Simulation summary

Task: estimate the PW91 result for MnPdTe2 in P-3m1 (remark: doubtful: it includes the strain energy of another functional's geometry).
Answer: ΔE$_f$ -0.18 eV/atom

Task: estimate the GGA-PBEsol result for GaAlAsP in Pmc2$_1$.
Answer: ΔE$_f$ -0.42 eV/atom

Task: estimate the SevenNet-0 (machine-learned potential) result for GeSi$_2$N$_4$ in P2$_1$/m.
Answer: ΔE$_f$ -0.80 eV/atom

Q: What does PET-OMat-S (machine-learned potential) give for In$_3$Al$_2$P$_3$As$_2$ in Cm?
A: The ΔE$_f$ is -0.35 eV/atom.

Q: What does MACE-MPA-0 (machine-learned potential) give for calcium copper oxide (Ca$_2$Cu$_3$O$_5$) in Immm?
A: The ΔE$_f$ is -1.62 eV/atom.

Q: What does rev-vdW-DF2 give for an atomically thin sheet of zinc bismuth telluride (ZnBi$_2$Te$_4$) in R-3m (1 layer)?
A: The ΔE$_f$ is -0.16 eV/atom.

Q: What does SCAN give for cobalt hafnium zirconium silicide (Co$_4$HfZrSi$_4$) in P4/mmm (remark: doubtful: it includes the strain energy of another functional's geometry)?
A: The ΔE$_f$ is -0.77 eV/atom.

Q: What does MACE-MPA-0 (machine-learned potential) give for W$_2$Ta$_2$S$_3$Se$_5$ in P3m1 (remark: doubtful: it includes the strain energy of another functional's geometry)?
A: The ΔE$_f$ is -0.75 eV/atom.

Q: What does PET-OMat-S (machine-learned potential) give for cesium lithium gold sulfide (CsLi$_2$AuS$_2$) in C2/m?
A: The ΔE$_f$ is -0.95 eV/atom.

Q: What does MACE-MPA-0 (machine-learned potential) give for yttrium indium oxide (Y$_3$InO$_6$) in Pc?
A: The ΔE$_f$ is -3.15 eV/atom.

Task: estimate the GGA-PBEsol result for the Li-La-In-Ga compound Li$_2$La$_2$In$_{11}$Ga in Fmm2.
Answer: ΔE$_f$ -0.32 eV/atom

Task: estimate the r²SCAN result for Mg6SeSTe4 in Cm.
Answer: ΔE$_f$ -1.12 eV/atom

Task: estimate the SevenNet-0 (machine-learned potential) result for TaWCN in Pmm2.
Answer: ΔE$_f$ -0.41 eV/atom

Task: estimate the rev-vdW-DF2 result for ReSTe in R3m.
Answer: ΔE$_f$ -0.04 eV/atom

Q: What does PET-MAD-S 1.6 (machine-learned potential) give for SnSi$_5$Ge$_2$C$_4$ in Pm?
A: The ΔE$_f$ is 0.35 eV/atom.

Q: What does r²SCAN give for HfZrN$_2$S in Cm?
A: The ΔE$_f$ is -1.90 eV/atom.

Q: What does MACE-MPA-0 (machine-learned potential) give for Ruddlesden-Popper Ba$_2$ZrO$_4$ in I4/mmm?
A: The ΔE$_f$ is -3.19 eV/atom.

Task: estimate the GGA-PBE result for zirconium titanium oxide (ZrTiO$_4$) in P2$_1$/m (remark: doubtful: it includes the strain energy of another functional's geometry).
Answer: ΔE$_f$ -3.17 eV/atom
When ZrTiO4 (Pbcn) is measured, the formation enthalpy is -2024.1 kJ/mol (298 K).

Task: estimate the GGA-PBEsol result for ScGa2AlO6 in R3.
Answer: ΔE$_f$ -2.64 eV/atom

Q: What does MACE-MPA-0 (machine-learned potential) give for iron antimonide (FeSb$_2$) in Pnnm?
A: The ΔE$_f$ is -0.04 eV/atom.
As measured, it has a formation enthalpy of -15.1 kJ/mol (298 K).

Task: estimate the PET-MAD-S 1.6+D3(BJ) (machine-learned potential) result for an atomically thin sheet of GaTeCl in Pnnm (1 layer).
Answer: ΔE$_f$ -0.83 eV/atom

Q: What does DFT-LDA give for rhombohedral GeBiSbTe4 in No. 160?
A: The ΔE$_f$ is -0.13 eV/atom.

Q: What does PBE+D3(BJ) give for a sheet of In5GaSe6 in Cm (1 layer)?
A: The ΔE$_f$ is -0.43 eV/atom.

Task: estimate the GGA-PBEsol result for Si2CN4 in Aea2 (remark: doubtful).
Answer: ΔE$_f$ -0.77 eV/atom